DFT results

compound; symmetry; system; functional; remark; result
monoclinic gallia; -; nitrogen at the oxygen position (N(O)), threefold (two tetrahedral Ga neighbors) O site, charge -1, no free-carrier scattering, 1e20 defects/cm³, averaged over directions; r2SCAN + T-matrix and Boltzmann transport; "this method missed its lab check on dopants that give free carriers; the defect's scattering is probably a little low"; lattice thermal conductivity at 300 K (with only the defect's force-constant change) 18.1 W/(m K)
3C-silicon carbide; -; gadolinium at the carbon position (Gd(C)), charge +3, Gd relaxed off the site, no free-carrier scattering; HSE06 (partly with r2SCAN force constants) + T-matrix and Boltzmann transport; "the same calculation in r2SCAN missed its lab check on dopants that give free carriers; the defect's scattering is probably a little low; may not be converged in the phonon mesh; from a small supercell, whose images affect the defect strongly"; "lattice thermal conductivity at 300 K (1e17 defects/cm³) 527 W/(m K); lattice thermal conductivity at 300 K (1e18 defects/cm³) 473 W/(m K); lattice thermal conductivity at 300 K (1e19 defects/cm³) 302 W/(m K); lattice thermal conductivity at 300 K (1e20 defects/cm³) 101 W/(m K)"
aluminum nitride; -; lithium at the aluminum position (Li(Al)), neutral, 2 unpaired electrons, 1e20 defects/cm³; PBEsol (partly with r2SCAN force constants) + T-matrix and Boltzmann transport; "the same calculation in r2SCAN missed its lab check; leaves out scattering by the defect's spin or reorientation; the change in the bonds probably reaches beyond the atoms calculated; rough, as its electronic state depends on the k-points; sensitive to a small gap between the defect's levels"; "lattice thermal conductivity at 300 K (perpendicular to c) 130 W/(m K); lattice thermal conductivity at 300 K (along c) 127 W/(m K)"
MgO; Fm-3m; interstitial H, charge +1, no free-carrier scattering, 1e20 defects/cm³; PBEsol (partly with r2SCAN force constants) + T-matrix and Boltzmann transport; "the same calculation in r2SCAN missed its lab check on dopants that give free carriers; the defect's scattering is probably a little low"; lattice thermal conductivity at 300 K (with only the defect's force-constant change, as if it had no mass) 42.6 W/(m K)